First-principles data

formula, theory, shortest bond from adsorbate Si to surface Ni [Å], shortest bond from adsorbate Cl to surface Ni [Å], C-Si bond length within the adsorbate [Å], Si-Cl bond length within the adsorbate [Å]
SiCl(CH3)2 adsorbed on Ni(111), rev-vdW-DF2, 2.20, 2.34, 1.88, 2.23